According to r²SCAN, SrMn₂PtTe₆ (#12) has a mass per unit volume of 6.75 g/cm3, an energy relative to the most stable decomposition products of 62 meV atom⁻¹, an E_coh of 3.47 eV atom⁻¹ and an electronic DOS g(E_F) of 0.31 per eV per atom.
At the r²SCAN level, TbFeO₃ (#161) (remark: 4f levels left out) shows a calculated bandgap energy of 1.99 eV.